| crystal | system | method | closest Co(ads)–Si(surf) contact [angstrom] | shortest cobalt-cobalt bond from adsorbate to surface [angstrom] | closest C(ads)–Si(surf) contact [angstrom] | closest N(ads)–Si(surf) contact [angstrom] | closest N(ads)–Co(surf) contact [angstrom] | maximum Co–N bond distance in the adsorbate [angstrom] |
|---|---|---|---|---|---|---|---|---|
| Co(CH3NC(CH3)NCH2)(Me-amd) adsorbed on Co/Si-terminated CoSi2(110) | Me-amd: N,N'-dimethylacetamidinate | rev-vdW-DF2 | 2.35 | 2.58 | 1.95 | 1.89 | 2.00 | 2.04 |